Compound, Space group, Theory, Energy of formation [eV/atom]
lithium iron gallium oxide (Li4Fe3GaO8), "R-3m, No. 166", r2SCAN+U+rVV10, -2.00